At the rev-vdW-DF2 level, NiI2 adsorbed on the Ni/Si-terminated NiSi(111) surface (remark: some starts fell apart, so it may be short-lived) shows a shortest Ni–Si bond length between adsorbate and surface of 2.22 Å, a shortest I–Si bond length between adsorbate and surface of 2.68 Å and a maximum Ni-I bond length within the adsorbate of 2.79 Å.